clean, distorted cubic TaN(100) surface, N atom (bonded to 3 Si, and to Ta of the surface) of intact adsorbed trisilylamine, surface coverage 0.65 nm⁻² / r²SCAN ΔSCF on r²SCAN+rVV10 geometries (remark: not checked against measurements; the thin slab distorts; the surface is metastable, as it has a lower form; the slab is probably too thin, so it may be 0.4 eV off; at best metastable, as a reacted form is lower; a bond of the surface opens) / core-level N 1s binding-energy shift (relative to N bonded to 3 Si in gaseous SiH3(NSi2H6), after adding the adsorbate-free surface's work function) -2.07 eV / initial-state part of the N 1s shift (relative to N bonded to 3 Si in gaseous SiH3(NSi2H6), after adding the adsorbate-free surface's work function) 0.42 eV / final-state (screening) part of the N 1s shift (relative to N bonded to 3 Si in gaseous SiH3(NSi2H6), after adding the adsorbate-free surface's work function) -2.49 eV
amorphous SiO2 with a surface OH density of 4.1 nm⁻², N atom (in C7H11NZr; bonded to 2 C and Zr; accepting an H bond from O) of the adsorbed product of the step O-H* + O-Zr(C5H5)(NMe2)2* → (O)2Zr(C5H5)(NMe2)* + HNMe2 (earlier: ZrCp(NMe2)3 binds at O-H and loses NMe2 as HNMe2), surface coverage 0.69 nm⁻² / PBEsol ΔSCF on r²SCAN+rVV10 geometries (remark: not checked against measurements; one small patch, and a learned potential made the glass; the surface is metastable, as it has a lower form; the product may have lower forms) / core-level N 1s binding-energy shift (relative to N bonded to 2 C and Zr in gaseous ZrCp(NMe2)3, a mean over 3 such atoms) 1.02 eV
hydroxyl-terminated bixbyite In2O3(111) with 3.4 bridging OH groups per square nanometer, N atom (in C4H13N2OSn; bonded to 2 C and Sn, and to In of the surface) of the adsorbed product of the step O-Sn(NMe2)3* + H2O → O-Sn(NMe2)2(OH)* + HNMe2 (earlier: Sn(NMe2)4 binds at O-H and loses NMe2 as HNMe2), surface coverage 0.56 nm⁻² / HSE06 ΔSCF on r²SCAN+rVV10 geometries (remark: not checked against measurements; the product may have lower forms) / core-level N 1s binding-energy shift (relative to N bonded to 2 C and Sn in gaseous Sn(NMe2)4) -0.80 eV
pristine AlN(10-10), N atom (bonded to 2 C and Hf) of intact adsorbed Hf(NMe2)4, surface coverage 0.59 nm⁻² / HSE06 ΔSCF on r²SCAN+rVV10 geometries (remark: not checked against measurements; partly dissociated, with a bond stretched by over 18%) / core-level N 1s binding-energy shift (relative to N bonded to 2 C and Hf in gaseous Hf(NMe2)4) 0.08 eV